Calculated properties

* Ti-site Sn at the (011) twin boundary in the C54 phase of TiSi2, substituting on the most open Ti site, one solute atom per 1.13 nm², with a the shortest axis and c the longest: DFT-r2SCAN (remark: not checked against measurements) ΔE_seg from a substitutional site in bulk TiSi2 (negative = attractive) -0.84 eV